First-principles data

r²SCAN with semicore states gives an O atom (bonded to 1 In, 1 Ga and 1 Zn at 1.82 to 2.11 Å) in amorphous InGaZnO4 generated with a cooling rate of 3 K/ps (non-defective cell, melt-quench realization 4) (remark: such values missed their lab check; a learned potential made the glass; the sign means little, as η is near 1) a ¹⁷O quadrupole coupling C_Q (eQV_zz/h) of 3.86 MHz.